r2SCAN+rVV10 run on interface between Pb(111) and TaSi2(0001) (C40 type) finished: work of interfacial separation per unit area = 1.76 J m-2, work of adhesion (lesser of the work of separation and twice the metal surface energy) = 0.93 J m-2, contact angle (CA) = 0 °, metal–substrate distance = 2.46 Å
r2SCAN+rVV10 run on interface between Be(0001) and NiSi2(110) (fluorite type) finished: work of interfacial separation per unit area = 2.52 J m-2, work of adhesion (lesser of the work of separation and twice the metal surface energy) = 2.52 J m-2, contact angle (CA) = 75 °, metal–substrate distance = 1.93 Å
r2SCAN+rVV10 run on Nb3Se4(10-10)/SnO2(110) stack (remark: this method failed a lab check: work of separation) finished: interface separation energy = 1.44 J m-2
r2SCAN+rVV10 run on MgGeAs2(001)/PbZrO3(001) stack finished: interface separation energy = 1.10 J m-2, d_min (film–substrate) = 1.99 Å, interfacial dipole energy = 1.25 eV
r2SCAN+rVV10 run on Cu2ZnSiTe4(001)/CaNb2O4(100) stack finished: interface separation energy = 0.95 J m-2, d_min (film–substrate) = 2.60 Å, interfacial dipole energy = 0.65 eV
r2SCAN+rVV10 run on interface between Pd(111) and ZrO2(101) (tetragonal zirconia structure) (remark: this method failed a lab check: a work of adhesion's change between two substrates) finished: work of interfacial separation per unit area = 1.33 J m-2, work of adhesion (lesser of the work of separation and twice the metal surface energy) = 1.33 J m-2, contact angle (CA) = 107 °
r2SCAN+rVV10 run on ZrMo2(110)/Ca2Ge(011) stack (remark: this method failed a lab check: work of separation) finished: interface separation energy = 2.16 J m-2
r2SCAN+rVV10 run on RbSmSe2(10-14)/Li2AgSb(110) stack finished: interface separation energy = 0.59 J m-2, d_min (film–substrate) = 2.47 Å, interfacial dipole energy = -0.32 eV